At the LDA level, W3ReSe8 in P-6m2 shows a maximum spin magnetic moment on a single atom of 0.000 μB.
At the PBEsol level, WPO4 in I4_1/a shows a density of 8.213 g/cm3, a mean NN distance of 1.676 Å, a unit cell dimension a of 4.754 Å, a c-axis length of 9.978 Å and a mean P-site bond distance (CN = 8) of 2.134 Å.
According to PBE, Mn3SeO6 in R3 has a maximum spin magnetic moment on a single atom of 4.409 μB.
At the r²SCAN level, LiNaClBr in R3m ((0001) in-plane biaxial strain of -3%) shows a one-third of the trace of the high-frequency dielectric tensor of 2.795.